We ran HSE06 on neutral antisite vanadium on the Si sublattice (next to 2 Hf, 2 Si, 2 Ti and 2 V) in HfTi₂VSi₈ [P1, triclinic] (36-atom cell) and found that its electronic density of states near the Fermi level (within about 0.4 eV) is 0.263 states/eV per atom. When MnSn4 [Fmmm] is calculated with LDA, the electronic density of states near the Fermi level (within about 0.4 eV) is 0.677 states/eV per atom and the largest local spin magnetic moment μ_spin is 2.135 μ_B. When a neutral Cu interstitial in TaW₃S₅Se₃ [P3m1, trigonal] (36-atom cell) is calculated with HSE06+D3(BJ), the electronic density of states near the Fermi level (within about 0.4 eV) is 0.152 states/eV per atom. We ran r2SCAN on In₆Te₄Se₃S [P1, triclinic] and found that its electronic density of states near the Fermi level (within about 0.4 eV) is 0.223 states/eV per atom.